BaCo2Ge2 [I4/mmm, No. 139], in the CaCo2Ge2 lattice / PBEsol / mean distance to the nearest neighbour 2.432 Å / mean distance from the Ba site to its 16 nearest neighbours 3.162 Å
ScAu5 [P4/mmm, No. 123], in the YAu5 lattice / r2SCAN / mean distance to the nearest neighbour 2.888 Å / mean distance from the Sc site to its 10 nearest neighbours 2.952 Å